{"compound": "hydrogen interstitial (H_i) in low-density amorphous InGaZnO4, density 4.75 g/cc", "system": "model 6 (168 atoms/cell), Fermi level at EC, reservoir ½H2", "method": "DFT (r2SCAN)", "remark": "a learned potential made the glass; not checked against measurements; includes a lasting rearrangement of the glass", "formation energy at the most stable site (charge -1, as a hydroxyl beside two trapped electrons) [eV]": -0.42}